Computed values

Q: What does r2SCAN molecular dynamics give for the recoil ejection of I from the surface of (100) face of silicon, 2×1 reconstructed and covered with one hydrogen per dimer atom, after 3.4 hydrogen atoms per square nanometer are swapped for iodine (T = 0 K, cell area A = 1.18 nm², outward recoil ⊥ surface, outermost I bound to 1 surface Si) (remark: this method missed its lab check on differences between elements' cohesive energies)?
A: The minimum recoil kinetic energy needed to escape the surface is 4.19 eV and the threshold recoil energy as a multiple of the removal energy without relaxation is 1.37.

Q: What does r2SCAN molecular dynamics give for the recoil ejection of W from the surface of initially clean W(110) surface with F at a coverage of 7.1 × 10¹⁴ cm⁻² (W launched straight out along the surface normal, 10×W-W + 2×W-F bonds, 1.55 Å under the highest atom, A = 0.85 nm², T = 0 K) (remark: this method missed its lab check on differences between elements' cohesive energies; the free atom's calculated spin isn't the real one's; it probably has to squeeze past another atom)?
A: The recoil energy threshold for removal of W as WF is 11.7 eV.

Q: What does r2SCAN molecular dynamics give for the recoil ejection of I from the surface of initially clean Cu(111) surface with I at a coverage of 1.5 × 10¹⁴ cm⁻² (outermost I atom with 3 I-Cu bonds to the surface, recoil along the outward surface normal, 0.66 nm² cell, 0 K) (remark: this method missed its lab check on differences between elements' cohesive energies)?
A: The minimum recoil kinetic energy needed to escape the surface is 3.06 eV and the threshold recoil energy as a multiple of the removal energy without relaxation is 1.06.

Q: What does r2SCAN molecular dynamics give for the recoil ejection of WO from the surface of monoclinic-phase WO3(001) without adsorbates (entire WO fragment knocked perpendicularly away from the surface, initially held by 5 W–O bonds with its W atom 1.65 Å lower than the highest atom, lateral cell area 1.08 nm², 0 K) (remark: not checked against measurements; may be off, as the trajectory didn't conserve energy well; the threshold for a recoil of one of its atoms alone could be quite different)?
A: The recoil energy threshold for removal of W as WO3 is 13.2 eV.

Q: What does r2SCAN molecular dynamics give for the recoil ejection of O from the surface of initially clean Ru(10-10) surface with O at a coverage of 17.4 × 10¹⁴ cm⁻² (outermost O atom with 2 O-Ru bonds to the surface, recoil along the outward surface normal, 0.92 nm² cell, 0 K) (remark: this method missed its lab check on differences between elements' cohesive energies)?
A: The minimum recoil kinetic energy needed to escape the surface is 6.57 eV and the threshold recoil energy as a multiple of the removal energy without relaxation is 1.10.

Q: What does r2SCAN molecular dynamics give for the recoil ejection of Cl from the surface of α-quartz SiO2(0001) with 9.7 geminal silanols per nm², then modified (added HCl: 4.2 per nm²) (kick along the outward normal to the Cl atom, which has no covalent bonds to the surface and lies 1.03 Å below the highest atom, 1.44 nm² cell at 0 K) (remark: not checked against measurements; it's an ion on the surface but leaves neutral, so this includes moving an electron; may be off, as the trajectory didn't conserve energy well)?
A: The recoil energy threshold for removal of Cl as HCl is 2.04 eV.

Q: What does r2SCAN molecular dynamics give for the recoil ejection of Pt from the surface of bare Pt(111) (kick along the outward normal to the Pt atom, which has 9 Pt-Pt bonds to the surface and is outermost, 0.80 nm² cell at 0 K) (remark: this method missed its lab check on differences between elements' cohesive energies; r2SCAN probably overstates the slab's magnetism)?
A: The minimum recoil kinetic energy needed to escape the surface is 7.47 eV and the threshold recoil energy as a multiple of the removal energy without relaxation is 1.06.

Task: estimate the r2SCAN molecular dynamics result for the recoil ejection of F from the surface of amorphous Al2O3 with fluorine, reconstructed (T = 0 K, cell area A = 1.11 nm², outward recoil ⊥ surface, outermost F bound to 1 surface Al) (remark: not checked against measurements; a learned potential made the glass).
Answer: minimum recoil kinetic energy needed to escape the surface 8.35 eV and threshold recoil energy as a multiple of the removal energy without relaxation 1.19